1. Hf6CN5 in No. 164: DFT (PBEsol) density of electronic states g(E) within roughly 0.4 eV on either side of the Fermi level 0.270 states/eV per atom
2. YBiGaN3 in P3m1: DFT (r2SCAN) hole effective mass (harmonic mean over directions) 0.333 m0